DFT results

crystal & space group & case & functional & remark & result \\
\hline
Ta(NH)Cl_ads → Ta(HCl)N_ads on TaN(10-11) (ε phase, N surface termination) & - & - & harmonic transition-state theory on rev-vdW-DF2 & this method missed its lab check on barriers; only an estimate, as no saddle converged & lg(k_fwd/s⁻¹) at 200 °C -13.7; lg(k_fwd/s⁻¹) at 300 °C -8.9; lg(k_fwd/s⁻¹) at 400 °C -5.6; decadic logarithm of the backward rate coefficient in s⁻¹ at 300 °C 10.6 \\
gas-phase reaction AlMe2(NEt2) → AlMe(NEt2) + Me & - & - & a collision-limit estimate on CCSD(T)//PBE0-D3(BJ) & not checked against measurements & upper limit of log10 k∞ (k∞ in s⁻¹) at 200 °C -19.9; upper limit of log10 k∞ (k∞ in s⁻¹) at 300 °C -13.2; upper limit of log10 k∞ (k∞ in s⁻¹) at 400 °C -8.5 \\
thermal ALD of Mo on Mo(110) from MoO2(acac)2, then N2H4 & - & doses: 10 Pa for 2 s then 100 Pa for 10 s, with 5 s purges, acac: acetylacetonate & a mean-field microkinetic model on optB88-vdW//rev-vdW-DF2 (worse than guessing on published processes) & this model missed its lab check; the model has no sink for the precursor's carbon, so any that stays limits growth; saturation is unsure, as dense layers rebuild the surface; no growth of Mo, with solid C favoured; that may be false, as this functional puts deposition too far uphill; not yet steady & net growth per cycle (GPC) of Mo at 100 °C 0.00 atoms/nm² \\
Sr-doped brookite TiO2 (1 Sr on Ti sites and 1 oxygen vacancy per 16 f.u.) & - & lowest arrangement found, stress-free & r²SCAN+rVV10 & this method missed its lab check; the rutile cell is partly reconstructed; the rutile cell can't hold a distortion that may lower it; the brookite cell is partly reconstructed; these methods wrongly put other TiO2 phases below rutile; the brookite cell's phonons weren't tested & relative energy (rutile = 0) -49.3 meV per formula unit \\
graphene with an adsorbed Ta_5 cluster & - & lowest form found, unreacted with the surface & DFT (PBEsol) & the same calculation in r2SCAN+rVV10 missed its lab check & average adatom–adatom binding energy per atom of the cluster, isolated-adatom reference (positive = attractive) 3.66 eV; reaction energy for cluster(N) → cluster(N−1) + isolated adatom, all adsorbed 5.15 eV; formation energy per atom with respect to bulk metal 3.08 eV; cohesive energy per atom of the adsorbed cluster, including its bonding to the surface, vs. free atoms (positive = bound) 5.85 eV; energy cost of dividing into two surface-bound clusters with 3 and 2 atoms 5.97 eV \\
TiBr2* + H* → TiBr* + HBr* on the Si-terminated C49-TiSi2(021) surface (lattice parameters a < c < b) & - & - & harmonic transition-state theory on RPBE//rev-vdW-DF2 & - & log10 of the forward rate constant in s⁻¹ at 200 °C, per site at unit coverages -0.8; log10 of the forward rate constant in s⁻¹ at 300 °C, per site at unit coverages 1.7; log10 of the forward rate constant in s⁻¹ at 400 °C, per site at unit coverages 3.4; log10 of the reverse rate coefficient in s⁻¹ per surface site at 300 °C, for unit coverages of the reacting species 10.1 \\
gas-phase dissociative ionization e⁻ + Al(NMe2) → Al⁺ + NMe2 + 2 e⁻ & - & - & r²SCAN-D4//ωB97X-D3(BJ) & not checked against measurements & reaction threshold energy from thermochemistry at 0 K 9.69 eV \\
the gas-phase reaction SnCl3(OH) → SnCl2(OH) + Cl & - & - & r²SCAN-D4//PBE0-D3(BJ) & - & bond dissociation enthalpy (BDE) at 298 K 343.5 kJ/mol \\
organosilicate glass (SiCOH) with 25% of its bridges as Si-CH2-Si (Si32C16O48H32 model) & - & reaction Si-O + H2 → Si-H + H-O of one molecule with one Si-O bond, mean over 3 typical bonds & r²SCAN on r²SCAN+rVV10 geometries & the same calculation in r2SCAN+rVV10 missed its lab check on reaction energies; the glass is a bond-switching model & E(product) − E(empty glass) − E(free molecule) 1.88 eV \\
wet-etch reaction in which HF in water breaks the Si-Si bond of silicon modeled as a Si(SiH3)2(OH)-SiH3 cluster & - & 6 further explicit waters, etchant at 1 mol/L, an alternative to the lowest path found, associative path & PBE0-D3(BJ)/SMD//B3LYP-D4 & this method missed its lab check & Δ‡G at 25 °C (greatest increase from the reactants or any preceding local minimum) 100.4 kJ/mol \\
gaseous HONO & - & name: nitrous acid & ωB97X-D3(BJ) & - & ZPVE 0.566 eV \\
wurtzite GaN & P63mc & Fe on Ga's site & DD-RSH-CAM & - & Fe–N nearest-neighbour bond length for charge +1 1.94 Å; iron displacement from the lattice site in the +1 charge state 0.01 Å; Fe–N nearest-neighbour bond length for charge 0 1.96 Å; iron displacement from the lattice site in the 0 charge state 0.01 Å; Fe–N nearest-neighbour bond length for charge -1 2.04 Å; iron displacement from the lattice site in the -1 charge state 0.01 Å \\